r2SCAN+rVV10 shifted to the HSE06 gap run on Br2N2Pb (C2/m, No. 12) finished: refractive index at long wavelengths = 1.93, electronic permittivity = 3.72, refractive index at 589 nm = 2.00, birefringence at long wavelengths = 0.106, birefringence at 589 nm = 0.119, Abbe number = 17
DFT-HSE06 run on AlO6Sr2U (Fm-3m, No. 225) finished: calculated least direct gap = 4.23 eV
DFT-r2SCAN run on CuMgSn2Sr (I-4m2, No. 119) finished: quadrupole coupling size (Mg) = 3.76 MHz, highest NQR line (Mg) = 1.13 MHz, field gradient Vzz (Cu) = -0.81 ×10²¹ V/m², field gradient's asymmetry (Cu) = 0.00, quadrupole coupling size (Cu) = 4.31 MHz, highest NQR line (Cu) = 2.16 MHz
DFT-r2SCAN run on Na5O6W (C2/m, No. 12) finished: states at the Fermi level = 0.38 per eV per atom
DFT-r2SCAN run on Ba2CuSi2O7 (C2/c) finished: log moment slope with log volume = -0.01, hydrostatic bulk modulus = 78.3 GPa
DFT-r2SCAN run on CPS2Sc4 (P2/m, No. 10) finished: bulk modulus = 115 GPa
DFT-r2SCAN run on Ag2O7S2 (C2/m, No. 12) finished: distance to the next valence band = 0.28 eV
r2SCAN+U run on PuCm2O6 (P-3m1, No. 164) finished: colour CIELAB (L*) = 53, colour CIELAB (a*) = 1, colour CIELAB (b*) = 7, colour CIELAB (C*) = 8
DFT-r2SCAN run on HfCuGe (P63/mmc) finished: permittivity at 633 nm (ε1) = 1.0, permittivity at 633 nm (ε2) = 24
DFT-r2SCAN run on AuGa (Pnma, No. 62) finished: interband ε2 (0.5 eV) = 60, interband ε2 (0.75 eV) = 47, interband ε2 (1 eV) = 46, interband ε2 (1.25 eV) = 43, interband ε2 (1.5 eV) = 48, interband ε2 (2 eV) = 32
r2SCAN+U shifted to the HSE06 gap run on CeLi2O4V (I-4m2, No. 119) finished: calculated onset above band gap = 0.03 eV, onset of direct absorption at 10 per μm = 2.26 eV, direct absorption at 589 nm = 1.8 per μm, efficiency of an ideal solar cell 0.5 μm thick by direct absorption = 19.3 %
DFT-r2SCAN run on C18H18O2 (P-1, No. 2) finished: r2SCAN gap without the coupling = 3.21 eV